DFT results

[DFT (PBE)] ordered ScIn0.5Ga0.5O3 (space group R3), ε_biax = -0.75% in the (10-10) plane: electron effective mass m* = 0.43 m0
[DFT-LDA] Sr2TiSnO6 (space group I4/m), +1.5% uniaxial strain along [001]: E(ε) − E(0) = 2.214 meV per atom, tension-positive uniaxial stress = 3.781 GPa